pristine amorphous InGaZnO4, reaction H2 → H* + H* (dissociative adsorption), 1.16 nm² supercell by r²SCAN+rVV10 (remark: not checked against measurements; one patch of a glass that a learned potential made) => reactant adsorption energy (negative if bound) -0.24 eV, reaction energy (from the separated reactants to the product, at the best site found) -1.02 eV
B4 zinc monoxide, Nb_Zn defect, defects of charge +3 at 1 × 10²⁰ cm⁻³, no scattering by free electrons or holes by r²SCAN + T-matrix and Boltzmann transport (remark: this method missed its lab check on dopants that give free carriers; the defect's scattering is probably a little low; the change in the bonds probably reaches beyond the atoms calculated) => lattice thermal conductivity perpendicular to the c axis at 300 K 23.5 W/mK, lattice contribution to the thermal conductivity in the c direction at 300 K 22.8 W/mK
gas-phase reaction ZrI4 + H2O → ZrI3(OH) + HI by transition-state theory on PBE0-D3(BJ) (remark: not checked against measurements; the barrier from the reactants' complex may be much higher) => log10 of the effective first-order rate constant in s⁻¹ for 100 Pa of coreactant at 200 °C 1.0, log10 of the effective first-order rate constant in s⁻¹ for 100 Pa of coreactant at 300 °C 1.5, log10 of the effective first-order rate constant in s⁻¹ for 100 Pa of coreactant at 400 °C 1.8
gas-phase dissociative ionization e⁻ + Ru(Me-amd)(CO)2 → Ru(Me-amd)(CO) + CO⁺ + 2 e⁻, Me-amd: N,N'-dimethylacetamidinato by PBE0-D3(BJ)//ωB97X-D3(BJ) (remark: not checked against measurements) => thermochemical onset at 0 K 16.43 eV
methylated a-SiO2 slab modeling SiOCH, bearing 2.8 Si-CH3 groups and 1.4 OH groups per nm², reaction OH* + tBuCOOH → O2CtBu* + H2O (tBuCOOH = pivalic acid), 1.45 nm² supercell by r²SCAN+rVV10 (remark: not checked against measurements; one patch of a glass that a learned potential made; the slab may have a lower form) => energy of the adsorbed products relative to the separated reactants -0.20 eV, overall reaction energy, separated reactants to separated products -0.04 eV, energy required to desorb the gaseous product 0.15 eV
single Re atom on freestanding pristine monolayer 1T-SnS2 by RPBE on r²SCAN+rVV10 geometries (remark: not checked against measurements) => through-plane migration barrier across the sheet from the deepest site 3.88 eV
calcium subnitride (Ca2N) [R-3m], r²SCAN geometry by PBEsol + Boltzmann transport with a constant mean free path (remark: the same calculation in r2SCAN missed its lab check; without dispersion, so weakly bound layers or chains may lie too far apart; so anisotropic that a polycrystal's value can lie far from the mean) => ordinary low-field Hall coefficient R_H for B ∥ a at 295 K (negative for electrons) -2.43 ×10⁻¹⁰ m³/C, low-field ordinary Hall coefficient R_H at 295 K for B ∥ c -4.42 ×10⁻¹⁰ m³/C, orientation-averaged normal Hall coefficient at 295 K (low field, negative for n-type conduction) -3.09 ×10⁻¹⁰ m³/C
α-Al2O3 [R-3c], interstitial Fe, charge +1, spin 3/2, about Ci symmetry, nucleus: Al with 6 O at 1.83 to 2.03 Å, 2.82 Å from the atom with the most spin, mean of 2 alike by HSE06 (remark: the isotropic part lacks core polarization) => ²⁷Al principal hyperfine constant A_ii (smallest in magnitude) -0.54 MHz, intermediate-magnitude principal value of the ²⁷Al hyperfine tensor -0.61 MHz, principal ²⁷Al hyperfine coupling of largest magnitude 1.88 MHz
hydroxylated monoclinic ZrO2(-111) facet bearing 4.5 bridging OH groups per square nanometer, HfI4 adsorbed, cell footprint 1.33 nm², gas pressure set to 10 Pa by transition-state theory on r²SCAN+rVV10 (remark: not checked against measurements; includes a rearrangement of the surface) => log10(equilibrium coverage) of the molecularly adsorbed species at 250 °C, as a fraction of sites and with reactions neglected 0.0
calcium and hafnium co-doped GaN, hexagonal BN-like polymorph with planarity enforced, 25% and 25% of cation sites respectively, fully relaxed Ga24Ca12Hf12N48 supercell, one special quasi-random structure by LDA (remark: not checked against measurements) => lattice parameter a 3.572 angstrom, c lattice parameter 4.600 angstrom
a-In–Ga–Zn–O with cation ratio In:Ga:Zn = 2:3:1, O atom (bonded to 3 Ga and 1 Zn; 3.66 Å from the defect) at interstitial H (charge -1; as a hydroxyl; nearest metals Zn at 2.5 Å, Ga at 2.6 Å, In at 2.8 Å, In at 2.9 Å and In at 3.0 Å) by r²SCAN (remark: such values missed their lab check; a learned potential made the glass; metals trap two of the electrons, and in HSE06 such forms are almost never as stable as charge +1; includes a lasting rearrangement of the glass) => ¹⁷O quadrupole coupling C_Q (eQV_zz/h) -2.27 MHz, η_Q 0.41
Cu [Fm-3m], free-standing 2.32 nm thick (100) film, 13 atomic layers by PBEsol on rescaled r²SCAN geometries (remark: this method missed its lab check on elements' work functions) => work function 4.63 eV
subsurface interstitial O under the Si-terminated NbSi2(10-12) surface, the most weakly bound atom of an adsorbed layer of 4.9 O atoms/nm² (5 per cell), with the others left on the surface, most stable site up to 2.15 Å deep by rev-vdW-DF2 (remark: this method missed its lab check on pure metals) => energy with respect to surface-adsorbed O 1.55 eV
(2×1) Si(001) with H termination everywhere else, band of the Si-Cl stretch of Cl bonded to Si (2 modes per cell) at the reacting site after the step SiH2Cl2(g) → SiH2Cl* + Cl* (at the two atoms of one dimer (bare Si and bare Ge)), cell area 2.4 nm² by PBEsol (remark: the product may have lower forms) => intensity-weighted average harmonic wavenumber 533 cm⁻¹
gaseous GaMeI, name: iodo(methyl)gallium by ωB97M-V//ωB97X-D3(BJ) => positive-ion energy change on relaxing from the neutral's geometry -1.08 eV, ΔE_relax (anion, neutral geometry → anion geometry) -0.60 eV
near-interface Ga dangling bond backed by three N, Al2O3 on Al0.25Ga0.75N(0001), 0.9 Å into the Al0.25Ga0.75N from interface 1, the Ga face, (0001), of Al0.25Ga0.75N against Al2O3, total charge 0, reaction: Ga• + NH3 → Ga-NH2 + H by HSE06 + transition-state theory with a kT/h prefactor (remark: one path at one site in one model; the released atom ends up bonded, not free; not checked against measurements) => log10 of the ZPE-corrected reverse rate constant in s⁻¹ at 125 °C 7.9, log10 of the ZPE-corrected reverse rate constant in s⁻¹ at 400 °C 10.2
isolated neutral As–Pb atom pair, vs. E_cm, classical scattering on the repulsive part of V(r), lowest state found by scalar-relativistic LDA (remark: not checked against measurements) => momentum-transport cross section for collisions at 100 eV 4.96 Å², momentum-transport cross section for collisions at 300 eV 3.25 Å², momentum-transport cross section for collisions at 1000 eV 1.87 Å², momentum-transport cross section for collisions at 3000 eV 1.02 Å²
CHCH2CCCH adsorbed on Rh(211) by RPBE//rev-vdW-DF2 (remark: the same calculation in rev-vdW-DF2 missed its lab check) => reaction energy of formation from gaseous CH4 and gaseous H2 6.73 eV
MeCpH adsorbed on Ir(211), MeCpH: 1-methylcyclopentadiene by rev-vdW-DF2 => ZPE change on adsorption 0.04 eV, total net Bader charge summed over the adsorbate atoms -0.03 e, work function change upon adsorption at one adsorbate per 1.09 nm² -0.91 eV, highest unscaled harmonic adsorbate frequency ω_max 3096 cm⁻¹
gas-phase dissociative ionization e⁻ + AsH(NHMe)2 → AsH(NHMe) + NHMe⁺ (rearranged) + 2 e⁻ by CCSD(T)//ωB97X-D3(BJ) (remark: not checked against measurements) => thermochemical onset at 0 K 8.60 eV
LaF3(0001) facet, ligand transfer F* + SiBr4 → Br* + SiFBr3, which hands Br to a top La atom (originally bonded to 9 F), 1.33 nm² surface cell by transition-state theory on HSE06-D3(BJ)//r²SCAN+rVV10 (remark: r2SCAN+rVV10 missed its lab check on barriers) => log10 of the surface reaction rate constant in s⁻¹ at 150 °C, from the adsorbed state 9.2, log10 of the surface reaction rate constant in s⁻¹ at 250 °C, from the adsorbed state 9.8, log10 of the surface reaction rate constant in s⁻¹ at 350 °C, from the adsorbed state 10.3
Si(CH3)3(N(C(CH3)(NCH3))(CH3)) adsorbed on Ru(0001) by optB88-vdW//rev-vdW-DF2 (remark: the same calculation in rev-vdW-DF2 missed its lab check on binding energies) => ΔG of adsorption at 200 °C and a pressure of 10 Pa, harmonic adsorbate model -0.36 eV, ΔG of adsorption at 300 °C and a pressure of 10 Pa, harmonic adsorbate model 0.00 eV, ΔG of adsorption at 400 °C and a pressure of 10 Pa, harmonic adsorbate model 0.35 eV
CH3 on Si-terminated Mo5Si3(110) by detailed balance with unit sticking on r²SCAN+rVV10//rev-vdW-DF2 (remark: the same calculation in rev-vdW-DF2 missed its lab check on binding energies) => log10(k_des/s⁻¹) at 200 °C -6.2, log10(k_des/s⁻¹) at 300 °C -2.2, log10(k_des/s⁻¹) at 400 °C 0.6
reaction Ni(dmap)2* + H* → Ni(dmap)* + Hdmap* on Ni/Si-terminated NiSi(111), Hdmap: 1-dimethylamino-2-propanol, dmap: 1-dimethylamino-2-propoxide by harmonic transition-state theory on optB88-vdW//rev-vdW-DF2 (remark: the same calculation in rev-vdW-DF2 missed its lab check on barriers; the saddle is only one stage's, and another may be higher; DFT didn't follow the whole path) => log10 of the forward rate coefficient in s⁻¹ per surface site at 200 °C, for unit coverages of the reactants 1.9, log10 of the forward rate coefficient in s⁻¹ per surface site at 300 °C, for unit coverages of the reactants 3.9, log10 of the forward rate coefficient in s⁻¹ per surface site at 400 °C, for unit coverages of the reactants 5.3, 300 °C reverse rate constant per site at unit coverages, log10(k/s⁻¹) -10.2